DFT results

1. amorphous HfLaSiAlON (23.3 at.% Hf, 9.2 at.% La, 5.6 at.% Si, 2 at.% Al, 29.9 at.% O and 29.9 at.% N): r2SCAN+rVV10 (remark: a learned potential made the glass) average BEC of Al 2.85 e, average BEC of Hf 4.57 e, average BEC of La 4.27 e, average BEC of N -3.10 e, average BEC of O -2.59 e, average BEC of Si 3.35 e
2. amorphous aluminum silicon magnesium phosphorus oxide (Si/(Al+Si+Mg+P) = 0.3, Mg/(Al+Si+Mg+P) = 0.23, P/(Al+Si+Mg+P) = 0.07): r2SCAN+rVV10 (remark: a learned potential made the glass) average BEC of Al 2.73 e, average BEC of Mg 2.07 e, average BEC of O -1.71 e, average BEC of P 3.43 e, average BEC of Si 3.11 e
3. amorphous silicon calcium phosphorus boron oxide (Ca/(Si+Ca+P+B) = 0.29, P/(Si+Ca+P+B) = 0.11, B/(Si+Ca+P+B) = 0.08): r2SCAN+rVV10 (remark: a learned potential made the glass) average BEC of B 2.24 e, average BEC of Ca 2.35 e, average BEC of O -1.67 e, average BEC of P 3.39 e, average BEC of Si 3.16 e
4. amorphous zirconium tantalum hafnium oxide (Ta/(Zr+Ta+Hf) = 0.29, Hf/(Zr+Ta+Hf) = 0.06): r2SCAN+rVV10 (remark: a learned potential made the glass) average BEC of Hf 5.17 e, average BEC of O -2.54 e, average BEC of Ta 5.91 e, average BEC of Zr 5.28 e
5. amorphous HZO (Hf:Zr = 85:15): r2SCAN+rVV10 (remark: a learned potential made the glass) average BEC of Hf 5.05 e, average BEC of O -2.53 e, average BEC of Zr 5.10 e
6. amorphous lanthanum tantalum aluminum hafnium oxide (Ta/(La+Ta+Al+Hf) = 0.27, Al/(La+Ta+Al+Hf) = 0.15, Hf/(La+Ta+Al+Hf) = 0.05): r2SCAN+rVV10 (remark: a learned potential made the glass) average BEC of Al 2.75 e, average BEC of Hf 4.93 e, average BEC of La 4.16 e, average BEC of O -2.41 e, average BEC of Ta 5.39 e
7. amorphous aluminum silicon titanium oxide (Al₀.₇₉Si₀.₁₆Ti₀.₀₅O₁.₆₀₅): r2SCAN+rVV10 (remark: a learned potential made the glass) average BEC of Al 2.82 e, average BEC of O -1.83 e, average BEC of Si 3.22 e, average BEC of Ti 4.00 e
8. amorphous germanium tantalum oxide (Ta/(Ge+Ta) = 0.4): r2SCAN+rVV10 (remark: a learned potential made the glass) average BEC of Ge 3.63 e, average BEC of O -2.04 e, average BEC of Ta 5.65 e
9. amorphous tin indium tungsten oxide (In/(Sn+In+W) = 0.44, W/(Sn+In+W) = 0.09): r2SCAN+rVV10 (remark: a learned potential made the glass) average BEC of In 3.39 e, average BEC of O -2.11 e, average BEC of Sn 4.13 e, average BEC of W 5.84 e
10. amorphous AlBaSiLaON (21.5 at.% Al, 10.3 at.% Ba, 7.7 at.% Si, 3.4 at.% La, 44.4 at.% O and 12.5 at.% N): r2SCAN+rVV10 (remark: a learned potential made the glass) average BEC of Al 2.53 e, average BEC of Ba 2.66 e, average BEC of La 3.84 e, average BEC of N -2.31 e, average BEC of O -2.01 e, average BEC of Si 2.97 e
11. amorphous lanthanum niobium oxide (Nb/(La+Nb) = 0.5): r2SCAN+rVV10 (remark: a learned potential made the glass) average BEC of La 4.39 e, average BEC of Nb 5.43 e, average BEC of O -2.46 e
12. amorphous zinc zirconium oxide (Zr/(Zn+Zr) = 0.3): r2SCAN+rVV10 (remark: a learned potential made the glass) average BEC of O -2.32 e, average BEC of Zn 2.16 e, average BEC of Zr 5.04 e
13. amorphous Nb78La8Ta8Si6 oxide: r2SCAN+rVV10 (remark: a learned potential made the glass) average BEC of La 4.70 e, average BEC of Nb 6.03 e, average BEC of O -2.45 e, average BEC of Si 4.15 e, average BEC of Ta 6.22 e
14. amorphous AlHfSiON (19.6 at.% Al, 12 at.% Hf, 6 at.% Si, 56.1 at.% O and 6.2 at.% N): r2SCAN+rVV10 (remark: a learned potential made the glass) average BEC of Al 2.89 e, average BEC of Hf 4.62 e, average BEC of N -2.41 e, average BEC of O -2.08 e, average BEC of Si 3.37 e
15. amorphous zinc gallium oxide (Ga/(Zn+Ga) = 0.33): r2SCAN+rVV10 (remark: a learned potential made the glass) average BEC of Ga 2.86 e, average BEC of O -2.01 e, average BEC of Zn 2.09 e
16. amorphous tin zinc silicon indium oxide (Zn/(Sn+Zn+Si+In) = 0.3, Si/(Sn+Zn+Si+In) = 0.14, In/(Sn+Zn+Si+In) = 0.12): r2SCAN+rVV10 (remark: a learned potential made the glass) average BEC of In 3.34 e, average BEC of O -1.99 e, average BEC of Si 3.29 e, average BEC of Sn 3.98 e, average BEC of Zn 2.18 e
17. amorphous La49Ti23Zr16Sc12 oxide: r2SCAN+rVV10 (remark: a learned potential made the glass) average BEC of La 4.24 e, average BEC of O -2.57 e, average BEC of Sc 3.73 e, average BEC of Ti 4.42 e, average BEC of Zr 5.00 e
18. amorphous SiSrLaON (24.3 at.% Si, 9.9 at.% Sr, 7 at.% La, 38.9 at.% O and 20 at.% N): r2SCAN+rVV10 (remark: a learned potential made the glass) average BEC of La 3.90 e, average BEC of N -2.34 e, average BEC of O -2.02 e, average BEC of Si 3.04 e, average BEC of Sr 2.50 e
19. amorphous SiAlON (27.1 at.% Si, 10 at.% Al, 50.3 at.% O and 12.6 at.% N): r2SCAN+rVV10 (remark: a learned potential made the glass) average BEC of Al 2.70 e, average BEC of N -2.06 e, average BEC of O -1.74 e, average BEC of Si 3.19 e
20. amorphous Ga19Ge14Te67: r2SCAN+rVV10 (remark: a learned potential made the glass) average BEC of Ga 2.33 e, average BEC of Ge 2.11 e, average BEC of Te -1.12 e
21. amorphous germanium lanthanum tellurium oxide (Te/(Ge+La+Te) = 0.23, La/(Ge+La+Te) = 0.05): r2SCAN+rVV10 (remark: a learned potential made the glass) average BEC of Ge 3.52 e, average BEC of La 4.16 e, average BEC of O -1.85 e, average BEC of Te 3.88 e
22. amorphous HfSiON (33.8 at.% Hf, 4.6 at.% Si, 30.8 at.% O and 30.8 at.% N): r2SCAN+rVV10 (remark: a learned potential made the glass) average BEC of Hf 4.91 e, average BEC of N -3.23 e, average BEC of O -2.67 e, average BEC of Si 3.43 e
23. amorphous boron silicon aluminum zinc oxide (Si/(B+Si+Al+Zn) = 0.22, Al/(B+Si+Al+Zn) = 0.16, Zn/(B+Si+Al+Zn) = 0.1): r2SCAN+rVV10 (remark: a learned potential made the glass) average BEC of Al 2.76 e, average BEC of B 2.20 e, average BEC of O -1.60 e, average BEC of Si 3.25 e, average BEC of Zn 2.04 e
24. amorphous gallium germanium tungsten zinc oxide (Ge/(Ga+Ge+W+Zn) = 0.3, W/(Ga+Ge+W+Zn) = 0.2, Zn/(Ga+Ge+W+Zn) = 0.2): r2SCAN+rVV10 (remark: a learned potential made the glass) average BEC of Ga 3.07 e, average BEC of Ge 3.49 e, average BEC of O -1.82 e, average BEC of W 4.79 e, average BEC of Zn 2.29 e